1. β-Si3N4(0001) with 6.0 NH2 and 6.0 NH per nm², etch step (*N)2(*NH)SiF + CH2F2(g) → (*N)2SiF2 + *NH(CH2F) (CH2F2 breaking the Si-N back bond (to *NH)), 1.50 nm² cell: ωB97M-V//r2SCAN+rVV10 (remark: not checked against measurements; other bonds change too) ΔE from the separated reactants to the product 1.84 eV, reaction energy relative to the separated reactants, at the most favorable site found 1.93 eV
2. otherwise hydrogen-covered silicon (001)-(2×1) surface, reaction SiH2(g) → SiH2* (addition to dangling bonds; the Si atom bridges the two sites) at the two atoms of one dimer (bare Ge and bare Ge), 2.36 nm² surface cell: rev-vdW-DF2//r2SCAN+rVV10 (remark: not checked against measurements; a structure isn't fully relaxed) reaction energy relative to the separated reactants, product at the best site found -2.98 eV
3. the reaction CH3C(CH3)NH* → CH3C(CH3)N* + H* on Si-terminated hexagonal MoSi2(10-11): optB88-vdW//rev-vdW-DF2 (remark: not checked against measurements) reaction energy relative to isolated adsorbed species, without coadsorbate interactions -0.19 eV
4. Si(110), with one H on each top Si atom, reaction Si-H* + SiCl4 → Si-Cl* + SiHCl3, 1.25 nm² cell: optB88-vdW//r2SCAN+rVV10 (remark: not checked against measurements) energy of the adsorbed products relative to the separated reactants -0.53 eV, ΔE, separated reactants → separated products -0.13 eV, by-product desorption energy 0.40 eV
5. cyclo[C(CHCH3)CHCHCHCH]* + O* → cyclo[C(CHCH2)CHCHCHCH]* + OH* on Mo(110): r2SCAN+rVV10//rev-vdW-DF2 (remark: not checked against measurements) reaction energy relative to isolated adsorbed species, without coadsorbate interactions 0.29 eV
6. surface reaction CH2C(O)CHCCHCH* + O* ⟶ CH2C(O)CHCCHC* + OH* on the Rh(111) slab: optB88-vdW//rev-vdW-DF2 (remark: not checked against measurements) reaction energy relative to isolated adsorbed species, without coadsorbate interactions 0.36 eV
7. the reaction CCH2CH2CH(O)CHC* → CCH2CHCH(O)CHC* + H* on Ru(0001): rev-vdW-DF2 (remark: not checked against measurements) reaction energy relative to isolated adsorbed species, without coadsorbate interactions 0.39 eV
8. amorphous HfO2 with 6.7 OH per nm², reaction OH* + MeSH → SMe* + H2O (MeSH = methanethiol), 1.19 nm² cell: optB88-vdW//r2SCAN+rVV10 (remark: not checked against measurements; one patch of a glass that a learned potential made; the product isn't quite the equation's) energy of the adsorbed products relative to the separated reactants -0.40 eV, ΔE, separated reactants → separated products 0.12 eV